ZrTa3N6 (Pmc21), (011) surface by DFT-r2SCAN => surface energy 2.05 J/m²
MoAl₂ (#63), (010) facet by DFT-r2SCAN => surface energy 1.83 J/m²
K2Ti2O5 (C2/m), (001) surface by r²SCAN+rVV10 => surface energy 0.47 J/m²
KNaMg₃O₄ (#2), (101) facet by DFT-r2SCAN => surface energy 0.74 J/m²
ordered Mg₀.₅Zn₀.₅Te (#115), (210) facet by r²SCAN+rVV10 => surface energy 0.56 J/m²
Mg₃Zn₁₂SnTe₁₆ (#119), (116) facet by DFT-r2SCAN => surface energy 0.40 J/m²
PtGa₁₅Ge₄Sb₈Te₄ (#8), (20-1) facet by r²SCAN+rVV10 (remark: perhaps lowered by a distortion) => surface energy 0.74 J/m²
Mg2Pt2Ga (Immm), (112) surface by DFT-r2SCAN => surface energy 1.15 J/m²
Hf₂Ni₂Pd (#127), (221) facet, nonmagnetic calculation by DFT-r2SCAN => surface energy 2.13 J/m²
La₂Sb (#139), (001) facet by DFT-r2SCAN => surface energy 0.65 J/m²
K₃O(NO₂) (#108), (100) facet by DFT-r2SCAN => surface energy 0.30 J/m²
AgSbS (#62), (201) facet by DFT-r2SCAN => surface energy 0.32 J/m²
kotulskite (palladium monotelluride), (21-30) facet by DFT-r2SCAN => surface energy 0.50 J/m²
Hf₅Sb₃ (#193), (11-20) facet by DFT-r2SCAN => surface energy 1.19 J/m²
CrZr₁₅O₃₂ (#1), (02-1) facet by DFT-r2SCAN => surface energy 1.34 J/m²
Zr₄CN₃ (#166), (01-15) facet by DFT-PBEsol => surface energy 2.06 J/m²
MoPt (#51), (101) facet by DFT-r2SCAN => surface energy 2.90 J/m²
BeZnGe₂As₄ (#82), (101) facet by DFT-r2SCAN => surface energy 0.81 J/m²
A15 Mo₃Ge, (310) facet by DFT-r2SCAN => surface energy 2.66 J/m²
Th5Tc3 (P63/mcm), (0001) surface by DFT-PBEsol => surface energy 1.27 J/m²
NaSn₃Te₄ (#65), (201) facet by r²SCAN+rVV10 => surface energy 0.31 J/m²
Y₁₈Cu₆GeSi₅S₄₂ (#146), (10-11) facet by DFT-r2SCAN => surface energy 0.77 J/m²
Pd₃Au₁₃ (#12), (010) facet by DFT-r2SCAN => surface energy 1.20 J/m²
MgZnSeS (#160), (10-14) facet by DFT-r2SCAN => surface energy 0.74 J/m²